First-principles data

Compound  Space group  System  Method  Remark  Result
InZrSc₂  I4/mmm, No. 139  (100) slab, 6.6 Å thick layer  vdW-DF-cx  -  density of states within about 0.2 eV of the Fermi level 1.792 states/eV per atom
NbIr4Al5  P4/mmm  (110) surface, 8.4 Å film  r²SCAN+SOC  -  density of states within about 0.2 eV of the Fermi level 0.406 states/eV per atom
Sn₆Rh₄Ba  I-42m, No. 121  (001) slab, 14.4 Å thick layer  HSE12s  -  density of states within about 0.2 eV of the Fermi level 0.331 states/eV per atom
AuBaO₂  R-3m, No. 166  -  PBEsol  -  density of states within about 0.2 eV of the Fermi level 1.433 states/eV per atom; mean Fermi velocity 1.629 10⁵ m/s
Fe₂WV  P4/mmm, No. 123  (110) slab, 5.8 Å thick layer  LDA  -  density of states within about 0.2 eV of the Fermi level 1.246 states/eV per atom; spin polarisation near the Fermi level -8.04 %; largest spin moment on one atom 0.275 μB
UIr2Ge2  P4/nmm  (100) surface, 6.2 Å film  PBEsol  not the ground state  density of states within about 0.2 eV of the Fermi level 1.396 states/eV per atom; spin polarisation near the Fermi level 70.70 %
Pt4GaSn  P4/mmm  -  HSE06  -  density of states within about 0.2 eV of the Fermi level 0.288 states/eV per atom
PdLaGeN  P4/nmm, No. 129  (100) slab, 7.9 Å thick layer  LDA  -  density of states within about 0.2 eV of the Fermi level 0.522 states/eV per atom
CuNi₃  P4/mmm, No. 123  -  LDA  -  density of states within about 0.2 eV of the Fermi level 1.424 states/eV per atom; mean Fermi velocity 2.155 10⁵ m/s; spin polarisation near the Fermi level -70.42 %; largest spin moment on one atom 0.575 μB
Zn₃Ti  P6₃/mmc, No. 194  (0001) slab, 4.3 Å thick layer  LDA  -  density of states within about 0.2 eV of the Fermi level 0.845 states/eV per atom
Co₂SrSb₂  I4/mmm, No. 139  (101) slab, 12.0 Å thick layer  r²SCAN+rVV10  -  density of states within about 0.2 eV of the Fermi level 0.485 states/eV per atom; spin polarisation near the Fermi level -0.22 %; largest spin moment on one atom 1.791 μB
In₄Pd₅Hf  P4/mmm, No. 123  (110) slab, 4.7 Å thick layer  PBEsol  -  density of states within about 0.2 eV of the Fermi level 0.529 states/eV per atom
IrNi5  P-62m  (10-10) surface, 11.3 Å film  PBEsol  -  density of states within about 0.2 eV of the Fermi level 1.666 states/eV per atom; spin polarisation near the Fermi level -47.66 %; largest spin moment on one atom 0.774 μB
In2Se  Cmcm  (001) surface, 12.0 Å film  PBEsol  -  density of states within about 0.2 eV of the Fermi level 0.234 states/eV per atom
La3Au2Si4  C2/m  (010) surface, 6.4 Å film  optB88-vdW  -  density of states within about 0.2 eV of the Fermi level 0.637 states/eV per atom
Nb₈Ta  I4/mmm, No. 139  -  HSE06  -  density of states within about 0.2 eV of the Fermi level 1.201 states/eV per atom